r2SCAN+rVV10 run on ThAuRbTe3 [Cmcm, #63] finished: atomic volume = 34 Å3/atom